{"formula": "K2Ta15O32", "sg": "R-3", "xc": "r2SCAN meta-GGA", "plasma energy along the a direction [eV]": 0.47, "unscreened plasma frequency along b [eV]": 0.47, "plasma frequency ωp along c [eV]": 0.05}
{"formula": "orthorhombic nickel rhodium sulfide (Ni2RhS4)", "sg": "Imma", "xc": "r2SCAN+rVV10", "plasma energy along the a direction [eV]": 2.32, "unscreened plasma frequency along b [eV]": 3.12, "plasma frequency ωp along c [eV]": 2.41, "maximum plasma frequency over all directions [eV]": 3.12}
{"formula": "Nb6GaSn", "sg": "Pm-3", "xc": "r2SCAN+rVV10", "plasma energy along the a direction [eV]": 3.74, "unscreened plasma frequency along b [eV]": 3.74, "plasma frequency ωp along c [eV]": 3.74, "maximum plasma frequency over all directions [eV]": 3.74}
{"formula": "monoclinic Sb3Te2Se2", "sg": "C2/m", "xc": "r2SCAN+rVV10", "plasma energy along the a direction [eV]": 4.49, "unscreened plasma frequency along b [eV]": 4.31, "plasma frequency ωp along c [eV]": 4.02, "maximum plasma frequency over all directions [eV]": 5.48}
{"formula": "BaBi2", "sg": "Cmcm", "xc": "r2SCAN+rVV10", "plasma energy along the a direction [eV]": 5.12, "unscreened plasma frequency along b [eV]": 0.90, "plasma frequency ωp along c [eV]": 4.17, "maximum plasma frequency over all directions [eV]": 5.12}
{"formula": "tetragonal intermetallic Mg4Hg3Ga", "sg": "P4/mmm", "xc": "r2SCAN+rVV10", "plasma energy along the a direction [eV]": 9.29, "unscreened plasma frequency along b [eV]": 9.29, "plasma frequency ωp along c [eV]": 8.94, "maximum plasma frequency over all directions [eV]": 9.29}
{"formula": "Ta4MoC4", "sg": "I4/m", "xc": "r2SCAN+rVV10", "plasma energy along the a direction [eV]": 4.26, "unscreened plasma frequency along b [eV]": 4.26, "plasma frequency ωp along c [eV]": 3.32, "maximum plasma frequency over all directions [eV]": 4.26}
{"formula": "hexagonal Ag2SbTe", "sg": "P-6m2", "xc": "r2SCAN+rVV10", "plasma energy along the a direction [eV]": 6.24, "unscreened plasma frequency along b [eV]": 6.24, "plasma frequency ωp along c [eV]": 7.31, "maximum plasma frequency over all directions [eV]": 7.31}